{"formula": "InBP2", "sg": "P3m1", "case": "Ge substituting for In, 1 in 9", "xc": "r²SCAN", "lattice constant a [Å]": 3.620, "cell parameter along the c axis [Å]": 6.296, "mean dopant–neighbour distance over the 4 closest atoms [Å]": 2.333, "relative change in volume per atom [%]": -1.468}
{"formula": "BaZrAl4Ge4", "sg": "P2/m", "case": "In substituting for Ge (4-fold site), 12.5% In", "xc": "GGA-PBE", "DOS within ~0.4 eV of EF [states/eV per atom]": 0.392}